β-Ga2O3 (#12), H_{i}-Ca_{Ga} complex, charge +1, spin 1/2, on the Ga site with 6 O at a mean 2.00 Å, about C1 symmetry, nucleus: H with 1 O at 1.00 Å, part of the defect, 4.24 Å from the atom with the most spin by r²SCAN on HSE06 geometries → isotropic ¹H hyperfine coupling a 0.00 MHz, axial ¹H hyperfine coupling b (A∥ = a + 2b) 0.77 MHz, net spin on the atom (in its Voronoi cell) 0.000 electrons
wurtzite AlN, H_{i}-Ti_{Al} complex, charge -2, spin 1, about Cs symmetry, nucleus: H with 1 Ti at 1.76 Å and 2 Al at 1.78 Å, part of the defect, 1.76 Å from the atom with the most spin by r²SCAN on HSE06 geometries → isotropic ¹H hyperfine coupling a -17.8 MHz, axial ¹H hyperfine coupling b (A∥ = a + 2b) 8.87 MHz, net spin on the atom (in its Voronoi cell) 0.101 electrons
monoclinic HfO2, H_{i}-Sr_{Hf} complex, charge 0, spin 1/2, about C1 symmetry, nucleus: H with 1 O at 0.97 Å, 1 Hf at 2.36 Å and 1 Sr at 2.75 Å, part of the defect, 3.88 Å from the atom with the most spin by r²SCAN on HSE06 geometries (remark: this charge is never the stable one) → isotropic ¹H hyperfine coupling a -0.02 MHz, axial ¹H hyperfine coupling b (A∥ = a + 2b) 0.95 MHz, net spin on the atom (in its Voronoi cell) 0.000 electrons
θ-Al2O3 (#12), H_{i}-Hf_{Al} complex, charge +1, spin 1/2, on the Al site with 6 O at a mean 1.93 Å, about Cs symmetry, nucleus: H with 1 O at 1.09 Å and 1 Hf at 2.48 Å, part of the defect and with the most spin by PBEsol on HSE06 geometries (remark: this charge is never the stable one) → isotropic ¹H hyperfine coupling a 140 MHz, axial ¹H hyperfine coupling b (A∥ = a + 2b) 23.1 MHz, net spin on the atom (in its Voronoi cell) 0.324 electrons
diamond cubic Si (#227), H_{i}-S_{Si} complex, charge 0, spin 1/2, about C3v symmetry, nucleus: H with 1 Si at 1.52 Å, part of the defect, 5.9 Å from the atom with the most spin by PBEsol on HSE06 geometries (remark: the cell is far too small for this state) → isotropic ¹H hyperfine coupling a 7.03 MHz, axial ¹H hyperfine coupling b (A∥ = a + 2b) 0.10 MHz, net spin on the atom (in its Voronoi cell) 0.004 electrons
MgO (Fm-3m), Ti on Mg's site next to interstitial H, charge 0, spin 1/2, about Cs symmetry, nucleus: H with 1 Ti at 1.62 Å and 3 Mg at 1.84 to 1.88 Å, part of the defect, 1.62 Å from the atom with the most spin by PBEsol on HSE06 geometries → isotropic ¹H hyperfine coupling a -45.9 MHz, axial ¹H hyperfine coupling b (A∥ = a + 2b) 13.5 MHz, net spin on the atom (in its Voronoi cell) 0.017 electrons